Within r2SCAN meta-GGA, NaAlSn₂F₈ (#2) is found to have an E_f of -2.96 eV atom⁻¹. Ni₃RhGe₄ (#6) was studied in r2SCAN meta-GGA, where its average volume of nickel atoms by Bader partitioning equals 12.0 Å^3, its average volume of rhodium atoms by Bader partitioning equals 16.3 Å^3 and its average volume of germanium atoms by Bader partitioning equals 14.5 Å^3. Within r²SCAN+U, Ba₃Fe₂Ga₂Al₂O₁₂ (#4) is found to have an avg. Bader charge (Ba) of 1.64 e, an avg. Bader charge (Fe) of 1.80 e, an avg. Bader charge (Ga) of 1.91 e, an avg. Bader charge (Al) of 2.56 e and an avg. Bader charge (O) of -1.45 e. MgCu2-type YbFe₂ was studied in r2SCAN meta-GGA (remark: metallic, and in good metals electrons carry most of the heat), where its K/G equals 2.06, its longitudinal sound velocity vL equals 3.52 km s⁻¹, its shear-wave speed cs equals 1.91 km s⁻¹, its mean acoustic wave velocity equals 2.13 km s⁻¹, its θ_Debye equals 249 K and its κph,min equals 0.63 W/mK. Within r2SCAN meta-GGA, HfZnAl₄ (#65) is found to have an electronic density of states at the Fermi level N(EF) of 0.35 per eV per atom. Within r2SCAN meta-GGA, GdCl₂F (#15) is found to have a Curie–Weiss temperature of -0.15 K. Within r2SCAN meta-GGA, HfMnGa₅ (#123) is found to have an avg. Bader charge (Hf) of 1.38 e, an avg. Bader charge (Mn) of 0.11 e and an avg. Bader charge (Ga) of -0.30 e. Within r²SCAN+rVV10, Ba₂GaZrTe₅ (#36) (remark: metallic, and in good metals electrons carry most of the heat) is found to have a K/G of 1.98, a longitudinal sound velocity vL of 3.12 km s⁻¹, a shear-wave speed cs of 1.71 km s⁻¹, a mean acoustic wave velocity of 1.91 km s⁻¹, a θ_Debye of 175 K and a κph,min of 0.35 W/mK. La₂NiGa (#11) was studied in r2SCAN meta-GGA, where its B0 equals 57 GPa. Within r²SCAN+rVV10, RbAg₃GeS₄ (#11) is found to have a n(Rb 4p) per atom summed over filled states of 6.0, a rubidium 4p band centre (filled states only, valence band top at zero) of -10.99 eV, a n(Ag 4d) per atom summed over filled states of 9.8, a silver 4d band centre (filled states only, valence band top at zero) of -3.61 eV, a n(Ge 4s) per atom summed over filled states of 1.2 and a germanium 4s band centre (filled states only, valence band top at zero) of -10.40 eV. Within r2SCAN meta-GGA, KTl2Rh3F12 (R-3m) is found to have a VB1–VB2 splitting of 0.03 eV. Within r²SCAN+rVV10, CaY₂Sb₂ (#127) is found to have a ρλ figure of merit along the worst transport axis of 93.7 ×10⁻¹⁶ Ω m². Within r2SCAN meta-GGA, L10-ordered MnGa is found to have a net magnetic moment μ of 0.00 Bohr magnetons per atom. Within r2SCAN meta-GGA, Sc₈Se₃S₄ (#12) is found to have an avg. Bader charge (Sc) of 1.48 e, an avg. Bader charge (Se) of -1.62 e and an avg. Bader charge (S) of -1.75 e. Within r2SCAN meta-GGA, Sc3Zn3Al (Imm2) is found to have an atomic volume of 18.6 Å^3/atom. Au₂AgIn (#119) was studied in r2SCAN meta-GGA, where its n(In 5p) per atom summed over filled states equals 2.4 and its normalized first moment of the occupied In 5p projected density of states about EF equals -3.99 eV. Within r2SCAN meta-GGA, Ag₅In (#65) is found to have an average volume of silver atoms by Bader partitioning of 18.0 Å^3 and an average volume of indium atoms by Bader partitioning of 18.3 Å^3. ThCu₅Sn (#62) was studied in r2SCAN meta-GGA, where its electronic density of states at the Fermi level N(EF) equals 0.29 per eV per atom. SrCaNiGa (#160) was studied in r²SCAN+rVV10, where its intraband plasma frequency equals 4.14 eV, its Fermi velocity vF (rms) equals 4.73 ×10⁵ m/s, its bulk resistivity × electron mean free path equals 14.6 ×10⁻¹⁶ Ω m², its plasma frequency along the direction where it is lowest equals 3.43 eV, its maximum plasma frequency equals 4.46 eV and its product of bulk resistivity and mean free path (ρ0λ) along the optimal axis equals 13.0 ×10⁻¹⁶ Ω m². Within r²SCAN+rVV10, Na₂TlRhCl₆ (#146) is found to have an E_f of -1.43 eV atom⁻¹. CoSb3 (Im-3) was studied in r²SCAN shifted to the HSE06 gap, where its direct optical absorption coefficient α at λ = 589 nm equals 57 per μm and its ideal solar conversion efficiency of a 0.5 micron thick PV cell without phonon-assisted absorption equals 19.9 %. Within r²SCAN+rVV10, SbSeS₅ (#1) is found to have an elastic tensor component C11 of 17.0 GPa, an elastic tensor component C12 of 4.5 GPa, an elastic tensor component C13 of 5.5 GPa, an elastic tensor component C22 of 19.0 GPa, an elastic tensor component C23 of 6.0 GPa and an elastic tensor component C33 of 19.2 GPa. Within r²SCAN+rVV10, Cu₂PtBr₅ (#1) is found to have a hole eff. mass (16° from a) of 0.98 m_0, a hole effective mass mh* at 23° from [010] of 8.0 m_0 and a mh at 21° to the (001) plane normal of 13 m_0. Within r2SCAN meta-GGA, Ta6Cr7 (R-3m) is found to have an atomic volume of 14.6 Å^3/atom.